When trigonal strontium phosphide [P3̄m1, no. 164] is calculated with PET-OMAD-S (machine-learned potential), the ΔHf is -1.06 eV per atom. Experiment gives Sr3P2 (phase not stated) a formation enthalpy of -152 kcal/mol (298 K).
We ran r2SCAN meta-GGA on tetragonal Cs₂Na₂Mg₄Sb₃As [I4mm, no. 107] and found that its ΔHf is -0.69 eV per atom.
When hexagonal Ti₅CN₄ [P6̄m2, no. 187] is calculated with TM (remark: doubtful: it includes the strain energy of another functional's geometry), the ΔHf is -1.24 eV per atom.
When hexagonal Ti₂NbAlC₂ (titanium niobium aluminum carbide) [P6₃mc, no. 186] is calculated with rev-vdW-DF2, the ΔHf is -0.78 eV per atom.
We ran DFT (PBEsol) on Ba4Zn2AsP3 [Cm] and found that its ΔHf is -0.95 eV per atom.
When rhombohedral MgCd₃Ge₈ (magnesium cadmium germanide) [R3̄m, no. 166] is calculated with mBEEF (remark: doubtful: it includes the strain energy of another functional's geometry), the ΔHf is 0.20 eV per atom.
We ran r2SCAN+D3(BJ)-ATM on rhombohedral YSnN₂ (yttrium tin nitride) [R3̄m, no. 166] and found that its ΔHf is -0.61 eV per atom.
We ran HSE06 hybrid DFT on YHfSb [P4/nmm] and found that its ΔHf is -0.88 eV per atom.
We ran MACE-MPA-0 (machine-learned potential) on cubic K₂Pb₂O₃ (potassium lead oxide) [I2₁3, no. 199] and found that its ΔHf is -1.38 eV per atom.
We ran SevenNet-0 (machine-learned potential) on rhombohedral Ti₃WC₄ (titanium tungsten carbide) [R3̄m, no. 166] and found that its ΔHf is -0.73 eV per atom.
When tetragonal LiBa₂NTe [P4/mmm, no. 123] is calculated with r2SCAN meta-GGA, the ΔHf is -1.13 eV per atom.
When rhombohedral Be₂Zn₅S₄Se₃ [R3m, no. 160] is calculated with r2SCAN meta-GGA, the ΔHf is -0.94 eV per atom.
We ran RPA@r2SCAN on rhombohedral RbIrS₂ (rubidium iridium sulfide) [R3̄m, no. 166] and found that its ΔHf is -0.88 eV per atom.
We ran LAK on orthorhombic HgZn₄Se₄Te [Imm2, no. 44] (remark: doubtful: it includes the strain energy of another functional's geometry) and found that its ΔHf is -0.65 eV per atom.
When rhombohedral PbZn₄S₄Te [R3m, no. 160] is calculated with optB88-vdW (remark: doubtful: it includes the strain energy of another functional's geometry), the ΔHf is -0.68 eV per atom.
We ran r2SCAN meta-GGA on tetragonal Mg-Ag-Sn compound MgAg₂Sn [P4/mmm, no. 123] and found that its ΔHf is -0.07 eV per atom.
We ran vdW-DF-cx on rhombohedral KMgZnBO₃Br₂ [R3, no. 146] and found that its ΔHf is -2.17 eV per atom.
We ran DFT (PBEsol) on cubic Ti-Pd-Zn compound TiPdZn₂ [F4̄3m, no. 216] and found that its ΔHf is -0.42 eV per atom.
We ran r2SCAN+D3(BJ) on rhombohedral ThOHI [R3̄m, no. 166] and found that its ΔHf is -2.40 eV per atom.
When orthorhombic Pt-Ag-Ti-Cu compound Pt₄AgTi₃Cu₂ [Pmmm, no. 47] is calculated with MS-PBEl (remark: doubtful: it includes the strain energy of another functional's geometry), the ΔHf is -0.61 eV per atom.
When orthorhombic CdBe₄S₂Se₃ [Imm2, no. 44] is calculated with r2SCAN meta-GGA, the ΔHf is -0.95 eV per atom.
We ran r2SCAN meta-GGA on rhombohedral K₃NbSeTe₃ [R3m, no. 160] and found that its ΔHf is -1.06 eV per atom.
When tetragonal TiMoCN [P4mm, no. 99] is calculated with DFT (PBEsol), the ΔHf is -0.81 eV per atom.
We ran DFT (PBEsol) on tetragonal In₂SbBi [I4̄2d, no. 122] and found that its ΔHf is -0.01 eV per atom.